Simulation summary

tetragonal CaLi2SiO4 (I-42m)
functional: DFT-r2SCAN
remark: signs depend on the cell's orientation
Pockels tensor component r63 (electronic part): 0.21 pm/V
Pockels tensor component r41 (electronic part): 0.21 pm/V

CsFeMo2O8 (P-3)
functional: r2SCAN+U
calculated direct gap Eg^dir: 2.99 eV

LiLa4NiO8 (Cmmm)
functional: r2SCAN+U and HSE06
low-frequency dielectric constant: 35.2

LaYO3 (C2)
functional: DFT-r2SCAN
remark: signs depend on the cell's orientation
Pockels tensor component r32 (electronic part): -0.07 pm/V
Pockels tensor component r22 (electronic part): -0.05 pm/V
Pockels tensor component r61 (electronic part): 0.17 pm/V
Pockels tensor component r12 (electronic part): 0.17 pm/V
Pockels tensor component r43 (electronic part): -0.07 pm/V
Pockels tensor component r41 (electronic part): 0.00 pm/V

hexagonal AlPtZr (P-62m)
functional: PBEsol + SOC
energy below which phonons contribute half of the electrical resistivity at 77 K: 8.5 meV

monoclinic C5H4Cl2Cu3N3 (P2_1/m), holes
functional: r2SCAN + SOC
remark: The undoped crystal's own electrons and holes change the coefficient by 10 μV/K or more up to 10¹⁸ per cm³ at 600 K and up to 10²⁰ at 900 K, and the second set's often at heavier doping and lower temperature too. Those values, of which some even have their sign reversed, hang on the gap, and on giving electrons and holes the same relaxation time. r2SCAN usually makes a gap too narrow. HSE06 gives these bands a gap of 2.11 eV; The holes are so heavy that they may hop rather than move in bands, which the calculation assumes
absolute Seebeck coefficient S(T = 300 K) at doping level N = 1e+18 cm⁻³: 768 μV K⁻¹
absolute Seebeck coefficient S(T = 300 K) at doping level N = 1e+19 cm⁻³: 569 μV K⁻¹
absolute Seebeck coefficient S(T = 300 K) at doping level N = 1e+20 cm⁻³: 371 μV K⁻¹
absolute Seebeck coefficient S(T = 300 K) at doping level N = 1e+21 cm⁻³: 169 μV K⁻¹

tetragonal BiSr2Ba2SbO (I4mm)
functional: r2SCAN+rVV10 and r2SCAN
average energy of the polar longitudinal-optic modes: 20 meV

rhombohedral Re2NiSr4O12 (R-3m)
functional: r2SCAN+U
NN Re–O separation: 1.82 angstrom
NN Ni–O separation: 2.03 angstrom
NN Sr–O separation: 2.66 angstrom